1. CdMg3S2Te3Zn (Cm), -1.6% isotropic strain within the (001) plane: DFT-r2SCAN softest optical mode frequency at q = 0 (negative if unstable) 43.66 cm⁻¹, average ε_∞ 5.425, static refractive index n(0) averaged over directions 2.329
2. Ba2In3Mg (Cm): PET-MAD-S 1.6 (machine-learned potential) formation energy from the elements -0.57 eV/atom